First-principles data

N$_{2}$H$_{4}$ on clean Ta-terminated θ-TaN(0001), 1.12 intact molecules per nm² / rev-vdW-DF2 (remark: the surface is metastable, as it has a lower form; at best metastable, as a reacted form is lower in r2SCAN+rVV10) / shortest bond length between an N atom of the adsorbate and an Ta atom of the surface 2.31 Å